compound, symmetry, functional, result
In3PAsSb, Imm2, PBE, lowest optical phonon frequency at Γ (imaginary shown as negative) 42.49 1/cm
Hg2Sn2S2TeSe, Pmm2, PBE, mean atomic volume 26 Å³/atom